[ωB97X-D3(BJ)] gas-phase transition state for the protolysis AlH(CH3)2 + CH3C(O)OH → AlH(CH3C(O)O)(CH3) + CH4, on the singlet potential energy surface: bond-forming H···C distance = 1.46 Å, Mayer bond order of the forming H-C bond = 0.41
[ωB97X-D3(BJ)] product complex of the gas-phase protolysis TaH3Cp2 + PH3 → TaH3(PH2)Cp + CpH, spin-zero state: distance between the H and C atoms that become bonded in the reaction = 1.10 Å, H-C MBO (bond formed on reaction) = 0.92
[ωB97X-D3(BJ)] reactant complex of the gas-phase protolysis Ru(EtCp)(dmpd) + HCOOH → Ru(HCOO)(dmpd) + EtCpH, singlet; EtCpH: 1-ethylcyclopentadiene, dmpd: 2,4-dimethylpentadienyl: distance between the H and C atoms that become bonded in the reaction = 3.54 Å, H-C MBO (bond formed on reaction) = 0.00
[ωB97X-D3(BJ)] product complex of the gas-phase protolysis Ir(cod)Cp + HI → Ir(cod)I + CpH, singlet; cod: 1,5-cyclooctadiene: distance between the H and C atoms that become bonded in the reaction = 1.09 Å, H-C MBO (bond formed on reaction) = 0.95